Task: estimate the r2SCAN result for BiGeSbO6 (P312).
Answer: main Raman peak position 694 1/cm, percentage of the total Raman spectral area in the strongest line 37, scattering efficiency of the strongest Raman line 150 ×10⁻⁹ per cm per sr, Raman scattering efficiency integrated over the whole spectrum 410 ×10⁻⁹ per cm per sr and mean optical dielectric constant 4.63